Calculated properties

Q: What does r2SCAN give for half-Heusler TiPdSn in F-43m (temperature: 300, doping: 20)?
A: The complexity factor with 10²⁰ electrons per cm³ at 300 K is 3.1, the ratio of the best axis's peak power factor with electrons at 300 K to the worst axis's at that doping is 1.0, the complexity factor with 10²⁰ holes per cm³ at 300 K is 2.9 and the ratio of the best axis's peak power factor with holes at 300 K to the worst axis's at that doping is 1.0.

Task: estimate the r2SCAN result for the Ba-Au-Bi compound Ba2AuBi in No. 225 (temperature: 300, doping: 20).
Answer: complexity factor with 10²⁰ electrons per cm³ at 300 K 10.2, ratio of the best axis's peak power factor with electrons at 300 K to the worst axis's at that doping 1.0, complexity factor with 10²⁰ holes per cm³ at 300 K 6.8 and ratio of the best axis's peak power factor with holes at 300 K to the worst axis's at that doping 1.0

Q: What does r2SCAN give for half-Heusler TiPtGe in F-43m (temperature: 300, doping: 20)?
A: The complexity factor with 10²⁰ electrons per cm³ at 300 K is 3.1, the ratio of the best axis's peak power factor with electrons at 300 K to the worst axis's at that doping is 1.0, the complexity factor with 10²⁰ holes per cm³ at 300 K is 2.1 and the ratio of the best axis's peak power factor with holes at 300 K to the worst axis's at that doping is 1.0.

Q: What does r2SCAN give for ZrAuIn in F-43m (temperature: 300, doping: 20)?
A: The complexity factor with 10²⁰ electrons per cm³ at 300 K is 3.8, the ratio of the best axis's peak power factor with electrons at 300 K to the worst axis's at that doping is 1.0, the complexity factor with 10²⁰ holes per cm³ at 300 K is 2.1 and the ratio of the best axis's peak power factor with holes at 300 K to the worst axis's at that doping is 1.0.

Task: estimate the r2SCAN result for rhodium arsenide (RhAs2) in No. 14 (temperature: 300, doping: 20).
Answer: complexity factor with 10²⁰ electrons per cm³ at 300 K 6.1, ratio of the best axis's peak power factor with electrons at 300 K to the worst axis's at that doping 2.2, complexity factor with 10²⁰ holes per cm³ at 300 K 5.5 and ratio of the best axis's peak power factor with holes at 300 K to the worst axis's at that doping 1.4